Calculated properties

SOGGA run on SnPbGe3Si3 (Pm) finished: mean atomic volume = 24.5 Å3/atom
DFT (r2SCAN) run on rhombohedral cesium rubidium silver antimonide Cs3Rb2AgSb2 (R-3m) finished: mean atomic volume = 43.9 Å3/atom